| formula | symmetry | case | functional | result |
|---|---|---|---|---|
| L10 NiCu | P4/mmm | -2.4% biaxial strain in the (001) plane, other dimensions held | DFT (PBEsol) | mean distance to the closest neighbouring atom 2.408 angstrom; shortest Ni nearest-neighbour distance 2.408 angstrom; longest Ni bond length in the first coordination shell 2.459 angstrom |
| InGaSSe | - | sheet, +0.5% biaxial strain in its plane | r2SCAN meta-GGA | mean distance to the closest neighbouring atom 2.455 angstrom; distance between the outermost atomic planes 5.148 angstrom; shortest S nearest-neighbour distance 2.360 angstrom; longest S bond length in the first coordination shell 2.564 angstrom |
| WS2 | P63/mmc | +2% biaxial strain in the (0001) plane, other dimensions held | PBE+D3(BJ) | mean distance to the closest neighbouring atom 2.421 angstrom; shortest S nearest-neighbour distance 2.421 angstrom; longest S bond length in the first coordination shell 2.421 angstrom |
| Co3V4Sn4 | P3m1 | on the lattice of Co3Ni4Sn4 | DFT (PBEsol) | mean distance to the closest neighbouring atom 2.484 angstrom; first-shell ⟨d⟩ at the V site 2.716 angstrom |
| Y2Ni3AsCl | R3m | on the lattice of Y2Ni3PCl | DFT (PBE) | mean distance to the closest neighbouring atom 2.460 angstrom; mean distance between the arsenic site and the 3 closest atoms 2.331 angstrom |
| Mn2PdSSe2 | P3m1 | on the lattice of Mn2NiSSe2 | DFT (PBEsol) | mean distance to the closest neighbouring atom 2.455 angstrom; mean distance between the palladium site and the 3 closest atoms 2.444 angstrom |
| orthorhombic perovskite KNbO3 | - | +2% biaxial strain in the (100) plane, other dimensions held | DFT (PBEsol) | mean distance to the closest neighbouring atom 2.070 angstrom; shortest Nb nearest-neighbour distance 1.869 angstrom; longest Nb bond length in the first coordination shell 2.244 angstrom |
| AgCu5Sb2 | Amm2 | +2% biaxial strain in the (001) plane, other dimensions held | DFT (PBE) | mean distance to the closest neighbouring atom 2.632 angstrom; shortest Sb nearest-neighbour distance 2.769 angstrom; longest Sb bond length in the first coordination shell 3.316 angstrom |
| α-V2O5 | Pmmn | +3% biaxial strain in the (100) plane, other dimensions held | r2SCAN meta-GGA | mean distance to the closest neighbouring atom 1.702 angstrom; shortest O nearest-neighbour distance 1.589 angstrom; longest O bond length in the first coordination shell 2.090 angstrom |
| HgAs2O6 | P-31m | +2.25% biaxial strain in the (0001) plane, other dimensions held | DFT (PBEsol) | mean distance to the closest neighbouring atom 1.936 angstrom; shortest As nearest-neighbour distance 1.876 angstrom; longest As bond length in the first coordination shell 1.876 angstrom |
| CuAlNBr | R3m | on the lattice of CuAlNCl | DFT (PBEsol) | mean distance to the closest neighbouring atom 2.039 angstrom; mean distance between the bromine site and the 3 closest atoms 2.590 angstrom |
| Rb2Mg2SbBi | P4mm | +2% uniaxial strain along [001], other dimensions held | DFT (PBE) | mean distance to the closest neighbouring atom 3.251 angstrom; shortest Sb nearest-neighbour distance 2.978 angstrom; longest Sb bond length in the first coordination shell 2.978 angstrom |
| InScO3 | R3m | on the lattice of InAlO3 | DFT (PBEsol) | mean distance to the closest neighbouring atom 1.973 angstrom; mean distance between the scandium site and the 5 closest atoms 1.926 angstrom |
| CdZn3S3Se | R3m | -1.5% uniaxial strain along [0001], other dimensions held | DFT (PBEsol) | mean distance to the closest neighbouring atom 2.361 angstrom; shortest S nearest-neighbour distance 2.329 angstrom; longest S bond length in the first coordination shell 2.492 angstrom |
| Fe2PtNi9 | P4/mmm | +3% biaxial strain in the (001) plane, other dimensions held | DFT (PBEsol) | mean distance to the closest neighbouring atom 2.500 angstrom; shortest Ni nearest-neighbour distance 2.479 angstrom; longest Ni bond length in the first coordination shell 2.597 angstrom |
| TaCrN2 | Pmm2 | on the lattice of TaWN2 | DFT (PBE) | mean distance to the closest neighbouring atom 2.201 angstrom; mean distance between the chromium site and the 6 closest atoms 2.219 angstrom |
| As2Se3 | - | sheet | DFT (PBEsol) | mean distance to the closest neighbouring atom 2.405 angstrom; distance between the outermost atomic planes 5.263 angstrom; cell length a 5.599 angstrom; lattice constant b 8.414 angstrom; mean distance between the selenium site and the 2 closest atoms 2.422 angstrom |
| Sr2RuNbO6 | I4/m | -3% uniaxial strain along [110], other dimensions held | DFT (PBEsol) | mean distance to the closest neighbouring atom 2.080 angstrom; shortest Sr nearest-neighbour distance 2.579 angstrom; longest Sr bond length in the first coordination shell 3.020 angstrom |
| RuCoNi | I4mm | on the lattice of FeCoNi | DFT (PBE) | mean distance to the closest neighbouring atom 2.477 angstrom; mean distance between the ruthenium site and the 12 closest atoms 2.529 angstrom |
| Cu2CoSnS4 | Fmm2 | +3% uniaxial strain along [010], other dimensions held | DFT (PBEsol) | mean distance to the closest neighbouring atom 2.276 angstrom; shortest Co nearest-neighbour distance 2.230 angstrom; longest Co bond length in the first coordination shell 2.231 angstrom |
| TiS2 | - | two-dimensional structure, on the lattice of SnS2 | DFT (PBEsol) | mean distance to the closest neighbouring atom 2.469 angstrom; distance between the outermost atomic planes 2.583 angstrom; mean distance between the titanium site and the 6 closest atoms 2.469 angstrom |
| PtCuAl2 | P21 | +2.4% shear strain between [100] and [010] | DFT (PBEsol) | mean distance to the closest neighbouring atom 2.527 angstrom; shortest Cu nearest-neighbour distance 2.514 angstrom; longest Cu bond length in the first coordination shell 3.077 angstrom |
| In2GaP3 | Imm2 | on the lattice of In2GaAs3 | DFT-LDA | mean distance to the closest neighbouring atom 2.489 angstrom; mean distance between the phosphorus site and the 4 closest atoms 2.554 angstrom |
| rock-salt TaC | Fm-3m | +2% uniaxial strain along [111], other dimensions held | DFT (PBE) | mean distance to the closest neighbouring atom 2.254 angstrom; shortest Ta nearest-neighbour distance 2.254 angstrom; longest Ta bond length in the first coordination shell 2.254 angstrom |